Q: What does r2SCAN on HSE06 geometries give for S on P's site next to S on P's site in zinc-blende GaP (F-43m) (charge +1, spin 1/2, about C2v symmetry, nucleus: P with 4 Ga at 2.32 to 2.36 Å, 6.0 Å from the atom with the most spin, mean of 2 alike) (remark: this charge is never the stable one; the isotropic part lacks core polarization)?
A: The isotropic ³¹P hyperfine coupling constant is 62.6 MHz and the ³¹P dipolar HFC A_dip (A∥ = A_iso + 2A_dip) is 2.97 MHz.